First-principles data

formula  space group  case  measured  method  remark  me* [m₀]
monoclinic HfZrGe2O8  Pm  -  -  RPBE  doubtful  1.50
orthorhombic silver thiophosphate  Pmn21  biaxially strained by +3.6% in the (001) plane, cell otherwise fixed  -  DFT-r2SCAN  -  0.23
WMoSSe3  P3m1  +3% biaxial strain in the (0001) plane, other dimensions held  -  vdW-DF-C09  doubtful: the gap is so narrow that the bands may be inverted  0.66
orthorhombic LiO3Cl  Pnma  -  -  DFT-r2SCAN  -  2.33
monoclinic CuTe2I  P21/c  -  -  r²SCAN+D3(BJ)  -  0.76
SnHfS4  P3m1  on the lattice of SnPtS4  -  rVV10  -  0.55
Li2BiSbO6  R3  +0.8% biaxial strain in the (0001) plane  -  DFT-PBEsol  -  0.44
trigonal Al3As2Sb  P3m1  +0.5% isotropic strain within the (0001) plane  -  DFT-r2SCAN  -  0.21
Al3P2As  Imm2  -  -  PBE+D2  doubtful  0.32
NaLaSn2O6  Pmm2  -  -  LAK  -  0.28
SrAu2O4  I41/a  -  -  rSCAN  -  2.15
orthorhombic Ga4Al2P5As  Pmm2  uniaxial [010] strain of -1.5%  -  DFT-r2SCAN  -  0.39
monoclinic Zr2HfGeSi2N8  Cm  -  -  DFT-PBEsol  -  0.43
monoclinic CaGa4O7  C2/c  +1% isotropic strain within the (001) plane  -  DFT-PBE  -  0.36
vacancy-ordered double perovskite cesium tellurium chloride  -  uniaxial [110] strain of -1%  -  GLLB-SC  doubtful  0.74
rhombohedral ordered Ge0.2Si0.8C  R3m  -1.5% isotropic strain within the (0001) plane  -  DFT (LDA)  -  0.32
LiH2OCl  Cmcm  +1.5% biaxial strain in the (100) plane  -  DFT-r2SCAN  -  0.47
trigonal selenium  P3121  -  -  DFT-PBE  doubtful: it relaxed to a cell whose proportions differ from the given one's by over 8%  0.25
rhombohedral Cs6OBr4  R-3c  -2.25% isotropic strain within the (10-10) plane  -  DFT-PBEsol  -  0.35
BaAl2HfO6  R32  -  -  DFT-PBEsol  -  0.50
In2GaAlO6  P-6m2  -  -  DFT-PBE  -  0.21
SrBaTi2O6  P4/mmm  +1% biaxial strain in the (001) plane  -  DFT-PBEsol  -  0.57
4H-zinc sulfide  -  -  ZnS (phase not stated): electron mass 0.27 m_e (300 K, zincblende and wurtzite not distinguished)  DFT-PBEsol  -  0.17
HfSiO4  I41/amd  -  -  WC  doubtful  4.09